Computed values

hafnium germanide (Hf₃Ge₂) (space group P4/mbm), Fe atom occupying a Ge lattice site (Fe_Ge), substituted fraction x = 1/12; HSE06; average DOS within approximately ±0.4 eV of the Fermi level: 0.499 states/eV per atom
Pd-Au-Al compound PdAu₃Al (space group C2/m), neutral Pd vacancy (V_Pd), 30-atom simulation cell; LDA; average DOS within approximately ±0.4 eV of the Fermi level: 0.314 states/eV per atom
Co-Pt compound CoPt₂ (space group Cmcm); LDA (remark: doubtful: it includes the strain energy of another functional's geometry); ΔE_f: -0.04 eV per atom
molybdenum silver chloride (MoAgCl₆) (space group R-3); PBEsol; average DOS within approximately ±0.4 eV of the Fermi level: 0.492 states/eV per atom; DOS spin polarization near E_F: 68.23 %; max. atomic spin moment m_s: 0.852 μB
Ru-Ag-Cu compound Ru₂AgCu₃ (space group Pm); PBEsol; mean atomic volume: 13.2 Å3/atom
Mg-Ir-Au compound Mg₃IrAu₂ (space group P4/mmm), (101)-oriented surface, t_film = 15.0 Å; r2SCAN; γ_surf: 1.48 J m⁻²
scandium gallium aluminum nitride (Sc₂Ga₂AlN₅) (space group C2/m), neutral interstitial O (Oᵢ), 30-atom simulation cell; HSE06; maximum host-atom displacement: 0.718 Å
CdZn₃Se₃Te (space group R3m), neutral Zn vacancy (V_Zn), supercell size: 32 atoms, reference: pure elements; r2SCAN+D4; formation energy: 3.23 eV
rubidium copper oxide (RbCuO₂) (space group C2/c); PBEsol; ΔE_f: -1.04 eV per atom
yttrium platinum zinc silicide (Y₃PtZn₃Si₂), slab model of the (10-10) surface, ca. 12 Å thick, in the ordered crystal's own setting; PBEsol; computed E_g: 0.00 eV
NiAs-type CoS, (10-10)-oriented surface, t_film = 11.4 Å; rev-vdW-DF2; work function Φ: 5.25 eV; vs experimental value: CoS (P63/mmc): work function 4.21 eV (powder, UPS)
titanium iron silicide (TiFeSi) (space group Pnma), (010)-oriented surface, t_film = 5.8 Å; vdW-DF3-opt2; γ_surf: 2.91 J m⁻²
Co-Ag compound Co₃Ag (space group P-6m2), (11-20)-oriented surface, t_film = 7.7 Å; PBEsol; average nearest-neighbor distance: 2.395 Å; film thickness t from the outermost nuclear positions: 7.201 Å; shortest interatomic distance: 2.297 Å
Ta2WGe6 (space group C222), (001) surface, 13.4 Å film; HSE06 (remark: doubtful: it includes the strain energy of another functional's geometry); γ_surf: 1.75 J m⁻²
Ba₂CaB₂S₆ (space group C2/m); PBEsol+D3 (remark: doubtful); harmonic mean of the directional hole effective masses: 0.640 mₑ
indium bismuth sulfide (InBiS), freestanding sheet; HSE06; electron affinity χ: 3.21 eV
SrIn2SnO6 (space group R-3), (11-20) surface, 11.1 Å film; LDA; computed minimum direct band gap: 1.846 eV
Sb₃Te₂ (space group R-3m); HSE12; computed E_g: 0.00 eV
ordered WSe₀.₅Te₁.₅ (space group Pm), freestanding sheet, 1-layer-thick film; rVV10; cleaving energy: 0.41 J m⁻²
Ba4SiCl4 (space group C2/m), K substituting for Ba (next to 4 Cl and 2 Si), 1 in 12; PBEsol (remark: doubtful); substitution energy: 0.94 eV
Ru-Pt-Ni-Al compound RuPtNi₂Al₂ (space group P4mm), neutral Ru vacancy (V_Ru), 24-atom simulation cell; v2-sregTM; average DOS within approximately ±0.4 eV of the Fermi level: 0.769 states/eV per atom
manganese gallium germanide (MnGaGe) (space group P4/nmm), As atom occupying a Ge lattice site (As_Ge), substituted fraction x = 1/8; PBEsol; substitution energy: 0.10 eV
Co-Pt-Cu compound CoPt₂Cu (space group P4/mmm), (110)-oriented surface, t_film = 3.8 Å; LDA; net magnetization: 0.70 Bohr magnetons per atom
TiTa2Ge6 (space group C222), (001) surface, 13.5 Å film; PBEsol; average DOS within approximately ±0.2 eV of the Fermi level: 0.695 states/eV per atom
magnesium zinc sulfide (MgZn₂S₃) (space group Cm), In atom occupying a Zn lattice site (In_Zn), substituted fraction x = 1/10; HSE06 (remark: doubtful: it includes the strain energy of another functional's geometry); substitution energy: 1.99 eV
CuGe₂P₃ (space group Cc); GAM; computed E_g: 0.29 eV; vs experimental value: CuGe2P3 (phase not stated): band gap 0.9 eV (298 K)
Sn4PtSe10 (space group P-3m1), neutral Se interstitial, 45-atom cell; r2SCAN+rVV10 (remark: doubtful: the cells may differ in a second way, such as a distortion that only some of them made, so their differences needn't come from the stated change); maximum host-atom displacement: 2.249 Å
Pd3NiGe4 (space group Pm), Sn substituting for Ge (next to 2 Ge, 2 Ni and 4 Pd), 1 in 16; PBEsol; average DOS within approximately ±0.4 eV of the Fermi level: 0.297 states/eV per atom
Ba-Mg compound Ba₄Mg₃ (space group I4/mmm); MACE-MPA-0 (machine-learned potential) (remark: without LO-TO splitting); maximum zone-center phonon frequency (no LO-TO splitting): 173 1/cm
gold bismuth sulfide (Au₅BiS₄) (space group P-1), (100)-oriented surface, t_film = 12.1 Å; r2SCAN; γ_surf: 0.26 J m⁻²
niobium selenide (NbSe₂) (space group P-6m2), Sn atom occupying a Se lattice site (Sn_Se) (site 4 of 4), substituted fraction x = 1/24; rVV10; substitution energy: 1.67 eV
titanium niobium phosphide (Ti₂NbP) (space group Cmcm); MACE-MPA-0 (machine-learned potential); bulk modulus K: 173 GPa